Calculated properties

With r2SCAN, we obtain for ordered AgAlTe0.5Se1.5 in C2, monoclinic a volume of 26 Å3/atom.